Computed values

Compound; Symmetry; Functional; Result; observed
monoclinic HfGe2O6; C2/c; r2SCAN meta-GGA; "density 5.53 g/cm³; energy above competing phases 63 meV/atom; cohesive energy 5.89 eV/atom"; -
Tm12Fe3In2; I4/mmm; r2SCAN meta-GGA; "density 9.29 g/cm³; energy above competing phases 7 meV/atom; states at Fermi level 0.45 per eV per atom"; -
tetragonal niobium telluride (Nb3Te2); I4/mmm; r²SCAN+D4; "density 7.78 g/cm³; energy above competing phases 2 meV/atom; states at Fermi level 0.51 per eV per atom"; -
MgHgTe2; I-42d; r2SCAN meta-GGA; "density 5.76 g/cm³; energy above competing phases 14 meV/atom; cohesive energy 2.29 eV/atom"; -
BiScO4; P2/c; r2SCAN meta-GGA; "density 6.97 g/cm³; energy above competing phases 23 meV/atom; cohesive energy 5.08 eV/atom"; -
orthorhombic barium copper scandium sulfide (BaCuScS3); Cmcm; r2SCAN meta-GGA; "density 4.43 g/cm³; energy above competing phases -67 meV/atom; cohesive energy 5.03 eV/atom"; -
monoclinic zinc manganese tantalum oxide (Zn2MnTa2O8); C2/c; r2SCAN meta-GGA; "density 7.52 g/cm³; energy above competing phases 8 meV/atom; cohesive energy 5.95 eV/atom"; -
tetragonal Zr3Rh intermetallic; I-42m; r2SCAN meta-GGA; "density 7.57 g/cm³; energy above competing phases 1 meV/atom; cohesive energy 6.07 eV/atom; states at Fermi level 1.13 per eV per atom"; Zr3Rh (amorphous): density = 7.56 g/cm³ (melt-spun metallic glass, nominal composition)
3R β-copper thiocyanate; -; r²SCAN+rVV10; "density 3.04 g/cm³; energy above competing phases 302 meV/atom; cohesive energy 4.78 eV/atom"; CuSCN (phase not stated): density = 2843 kg/m³ (298 K)
orthorhombic neodymium platinum phosphide (Nd2Pt3P); Fmmm; r2SCAN meta-GGA; "density 11.80 g/cm³; energy above competing phases 36 meV/atom; states at Fermi level 0.30 per eV per atom"; -
monoclinic Cu2HgSiTe2Se2; C2; r²SCAN+rVV10; "density 6.43 g/cm³; energy above competing phases 31 meV/atom; cohesive energy 3.24 eV/atom"; -
Pt3Cd2In2; R-3m; r2SCAN meta-GGA; "density 12.87 g/cm³; energy above competing phases 24 meV/atom; cohesive energy 3.92 eV/atom; states at Fermi level 0.23 per eV per atom"; -
monoclinic nickel aluminum phosphide (Ni2AlP); P21/c; DFT (PBEsol); "density 6.02 g/cm³; energy above competing phases 0 meV/atom; states at Fermi level 0.30 per eV per atom"; -
orthorhombic PtGeS; Pca21; r2SCAN meta-GGA; "density 9.70 g/cm³; energy above competing phases -213 meV/atom; cohesive energy 4.85 eV/atom"; -
triclinic SrCaAl2Si2N6; P1; rev-vdW-DF2; "density 3.68 g/cm³; energy above competing phases 9 meV/atom"; -
trigonal ordered Ge0.125Si0.875O2; P3121; r2SCAN meta-GGA; "density 2.86 g/cm³; energy above competing phases 13 meV/atom; cohesive energy 6.28 eV/atom"; -
Ta4MoC4; P3m1; r2SCAN meta-GGA; "density 13.56 g/cm³; energy above competing phases 35 meV/atom; cohesive energy 8.13 eV/atom; states at Fermi level 0.41 per eV per atom"; -
rhombohedral Al6C3N2; R-3m; r2SCAN meta-GGA; "density 3.16 g/cm³; energy above competing phases 57 meV/atom; cohesive energy 5.59 eV/atom"; density = 3.04 g/cm³
orthorhombic ThMnAl intermetallic; Imma; r2SCAN meta-GGA; "density 8.33 g/cm³; energy above competing phases -18 meV/atom; cohesive energy 4.55 eV/atom; states at Fermi level 0.87 per eV per atom"; -